DFT results

- HBr adsorbed on Si-terminated hexagonal MoSi2(10-11): rev-vdW-DF2 Br-H bond length within the adsorbate 1.46 Å
- HBr(ads) on Si-terminated WSi2(112), tetragonal phase: rev-vdW-DF2 Br-H bond length within the adsorbate 1.47 Å